RuCo3Cu (11-20) [R3m] (thickness t = 6.3 Å) was studied in PBEsol, where its average nearest-neighbor distance ⟨dNN⟩ equals 2.377 angstrom, its extent of the slab's atomic coordinates along the surface normal equals 5.024 angstrom and its minimum distance between any two atoms equals 2.300 angstrom.
Within mBEEF, a neutral N interstitial in Ag7Al [P-1] (24-atom cell) is found to have a near-Fermi-level density of states (DOS, window half-width ≈ 0.4 eV) of 0.258 states/eV per atom.
Within HISS, HgZnS2 (010) [Cm] (thickness t = 3.9 Å) is found to have an E_vac − E_VBM of 6.72 eV.
ScTl2BiS4 [P2/m] was studied in HSE06, where its calculated largest energy gap near the Fermi level equals 1.190 eV and its calculated electronic gap between occupied and empty levels equals 1.190 eV.
Within HISS, a (101) film of Pd2AgCu3 (approximately 8 Å thick, {310} in cubic notation, with gold replacing the outermost copper) is found to have a work function of 4.63 eV.
Within AM05, Fe at the vanadium position (Fe_V) in Ti2V2C3N [R-3m] (substituted fraction x = 1/8) is found to have a near-Fermi-level density of states (DOS, window half-width ≈ 0.4 eV) of 0.418 states/eV per atom.
The (11-20) surface of SrAu6Si [R-3m] (10.1 Å film) was studied in BEEF-vdW, where its calculated bandgap equals 0.00 eV.
Within r2SCAN, PtNiCu3 (010) [Imm2] (thickness t = 3.5 Å) is found to have a near-Fermi-level density of states (DOS, window half-width ≈ 0.2 eV) of 0.670 states/eV per atom, a spin polarization ratio near the Fermi energy of -44.57 % and a largest local spin magnetic moment μ_spin of 0.797 μB.
Within PBEsol, Cu3Ni3Sn2 [Pm] is found to have a volume per atom of 13.0 Å³ per atom.
BeCd2O3 [Cmc21] was studied in HSE06, where its calculated bandgap equals 2.20 eV.
Ir4Rh (10-11) [R-3m] (thickness t = 4.7 Å) was studied in PBEsol, where its near-Fermi-level density of states (DOS, window half-width ≈ 0.2 eV) equals 1.480 states/eV per atom.
Cd4Mg3ZnO8 [P1] was studied in HSEsol, where its calculated bandgap equals 2.12 eV.
CsVCl6 (010) [C2/m] (thickness t = 6.9 Å) was studied in r2SCAN, where its calculated smallest valence-to-conduction band gap at the same k-point equals 1.158 eV.
Pb4CdS5 [Immm] was studied in rev-vdW-DF2, where its me* equals 0.20 m₀.
Within PET-OMat-S (machine-learned potential), Mg at the Ga position (Mg_Ga) (site 1 of 3) in Ga3Al5N7As [Cm] (substituted fraction x = 1/6) is found to have a substitution energy of -0.42 eV.
Within PET-OMat-S (machine-learned potential), a neutral In-on-Al antisite defect (In_Al) (site 4 of 4) in In2Al4PSb5 [P1] (24-atom simulation cell, with respect to the elemental phases) is found to have a formation enthalpy of 0.27 eV.
Within PBEsol, a neutral C-on-N antisite in Hf3TiC2N2 [P4/mmm] (32-atom cell) is found to have a near-Fermi-level density of states (DOS, window half-width ≈ 0.4 eV) of 0.247 states/eV per atom.
BiSb5SeTe8 [Cm] was studied in HSE06+D3, where its unit-cell edge length a equals 22.10 angstrom, its b lattice parameter equals 4.250 angstrom, its lattice parameter c equals 11.42 angstrom, its density equals 6.583 g/cm^3, its average nearest-neighbor distance ⟨dNN⟩ equals 2.962 angstrom and its lattice parameter β (conventional cell) equals 115.7 degrees.
TiP2O6F2 [P-3] was studied in rVV10, where its formation energy from the elements equals -2.66 eV per atom.
The (110) surface of LiTlSe2 [I-42d] (8.4 Å film) was studied in HSE06, where its E_vac − E_VBM equals 6.49 eV.
Within HSE06, SrPtIn [P213] is found to have a near-Fermi-level density of states (DOS, window half-width ≈ 0.4 eV) of 0.409 states/eV per atom.
Ta substituting for Ni in Ni [Fm-3m] (1 in 27) was studied in LDA, where its near-Fermi-level density of states (DOS, window half-width ≈ 0.4 eV) equals 1.560 states/eV per atom, its spin polarization ratio near the Fermi energy equals -42.42 %, its net spin magnetization integrated over the cell equals 11.16 μB and its largest local spin magnetic moment μ_spin equals 0.523 μB.
Sc3As2Te [P63/mmc] was studied in r2SCAN+SOC, where its near-Fermi-level density of states (DOS, window half-width ≈ 0.4 eV) equals 0.299 states/eV per atom.
Si5GeSn4 [C2] was studied in PBEsol, where its calculated electronic gap between occupied and empty levels equals 0.000 eV.